DFT results

crystal & system & method & remark & shortest bond length Ru-Ru [Å] & longest bond length Ru-Ru [Å] & shortest bond length Ru-C (to the adsorbate) [Å] & longest bond length Ru-C (to the adsorbate) [Å] \\
\hline
bare Ru(0001) & surface Ru atom (bonded to 9 Ru, and to 2 C of the adsorbate; 0.1 Å above the adsorbate-free surface's top heavy atom; one of 2 alike) beside reacted thiophene (rearranged), coverage 0.99 per nm² & r2SCAN+rVV10 & other products may be lower & 2.63 & 2.78 & 2.16 & 2.38 \\